Computed values

Task: estimate the GGA-PBEsol result for the band of the antisymmetric Si-O stretch of O bonded to two Si (one mode per cell) at the reacting site after the step O-H* + SiMe3(NMe2) → O-SiMe3* + HNMe2 on α-cristobalite SiO2(101) with 2.4 OSiMe3 and 2.4 OH per nm² (1.6 nm² cell) (remark: one of several forms of this termination; the product may have lower forms).
Answer: mean length of the stretching bonds 1.633 Å